| Compound | Symmetry | Case | Functional | Remark | Result | experiment |
|---|---|---|---|---|---|---|
| carobbiite (KF) | - | (001) surface, film 21.3 angstroms in thickness | WC | - | ionization energy 6.05 eV | KF (Fm-3m): ionisation energy 10.44 eV (photoelectric threshold) |
| WTaS4 | Cm | two-dimensional crystal, 3-layer stack | r2SCAN+rVV10 | - | cleavage energy 0.40 J/m² | - |
| AlN | Fm-3m | C substituting for N, 12.5% C | WC | - | calculated widest gap near the Fermi level 3.640 eV; calculated gap between filled and empty levels 0.000 eV | undoped AlN (phase not stated): band gap 6.28 eV (5 K, direct, optical absorption) |
| TiZr2HfO8 | I-4 | bismuth-on-hafnium substitution (Bi_Hf), 1/4 substitution | LDA | - | net spin moment of the cell 1 μB; largest spin moment on one atom 0.119 μB | - |
| ZnO | P4_2/mnm | (100) surface, film 11.2 angstroms in thickness | HSE06@PBE | - | electron affinity 4.59 eV | ZnO (hexagonal, P63mc): electron affinity 4.57 eV |
| AlIn2As3 | Cc | (010) surface, film 19.2 angstroms in thickness | PBE | - | calculated band gap 0.67 eV | - |
| ordered Sn0.25Ge0.75 | R3m | (11-20) surface, slab thickness 6.3 Å, H-passivated | PBE+D3 | - | calculated smallest direct gap 1.431 eV | - |
| AlGaS3 | C2/m | (001) surface, film 20.6 angstroms in thickness | PBE | - | mean distance to the nearest neighbour 2.309 Å; distance between the film's outermost nuclei 19.45 Å; shortest distance between two atoms 2.262 Å | - |
| GeTiO4 | Cmmm | vanadium-on-titanium substitution, 1/4 substitution | HSE06 | doubtful | calculated widest gap near the Fermi level 2.754 eV | - |
| ScGaAlN3 | P3m1 | (11-20) surface, 6.4 Å film | HSE03 | - | ionization energy 5.15 eV | - |
| Ba2ZnTeO6 | Fm-3m | - | MACE-MPA-0 (machine-learned potential) | - | volume 14.2 Å³ per atom | - |
| ordered Ga0.4Al0.6As | Cm | neutral aluminum monovacancy (V_Al) (site 2 of 3), 30-atom supercell, referenced to the pure elements | PBEsol | doubtful | formation energy 3.64 eV | - |